| Compound | Method | Result |
|---|---|---|
| Fm-3m Al(100) on P212121 Ag2SiO3(001) | r2SCAN+rVV10 | closest atomic contact across the interface 1.86 angstrom; dipole-induced potential shift at the interface -0.860 eV |
| In0.0625Al0.6875Ga0.25N/AlxGa1−xN (x = 0.875), strained to AlN (0001) | HSE06+SOC | electron barrier from In0.0625Al0.6875Ga0.25N into Al0.875Ga0.125N 0.605 eV; theoretical band gap of In0.0625Al0.6875Ga0.25N 4.30 eV; theoretical band gap of Al0.875Ga0.125N 5.33 eV |